Simulation summary

At the HISS level, a neutral nickel-on-yttrium antisite defect in YNiCuZn in No. 160 (32-atom cell) shows an electronic DOS in a window of about ±0.4 eV centered on the Fermi energy of 0.408 states/eV per atom.